Computed values

[HSE] triclinic Nb3VAu2 in P1 (remark: doubtful: it includes the strain energy of another functional's geometry): energy relative to the ordered Amm2 structure = 11.23 meV/atom
[HSE] triclinic ordered Ta1.5Nb0.5Ru in P-1 (remark: doubtful: it includes the strain energy of another functional's geometry): energy relative to the ordered Amm2 structure = 1.892 meV/atom
[r²SCAN] orthorhombic InGa2BP4 in Imm2: energy relative to the ordered Amm2 structure = -23.96 meV/atom
[PBEsol+D3] monoclinic ordered Ga0.25Al0.75P0.5As0.5 in C2 (remark: doubtful: it includes the strain energy of another functional's geometry): energy relative to the ordered Amm2 structure = -0.087 meV/atom
[r²SCAN] monoclinic FeRuGa in P21/m (remark: doubtful: it includes the strain energy of another functional's geometry): energy relative to the ordered Amm2 structure = -79.22 meV/atom